Calculated properties

Within PET-MAD-S 1.6 (machine-learned potential), Ca₂MgWN₄ (Pmn2₁) (remark: without LO-TO splitting) is found to have an ω_max(Γ) of 887 cm-1.
Within r²SCAN+D3(BJ), the (010) surface plane of IrAsTe (Pca2₁) (film 6.2 angstroms in thickness) is found to have an ionization potential of 5.29 eV.
Within HSE, the (112̄0) surface plane of MgHg₃SeTe₃ (R3m) (film 6.8 angstroms in thickness) is found to have an ionization potential of 5.60 eV.
A film with its surfaces parallel to the (100) planes of AgAl (thickness ≈ 9 Å, indexed as {110} in the underlying cubic cell, In substituted for the outermost Al) was studied in HSE (remark: doubtful), where its average DOS within approximately ±0.2 eV of the Fermi level equals 0.337 states/eV per atom.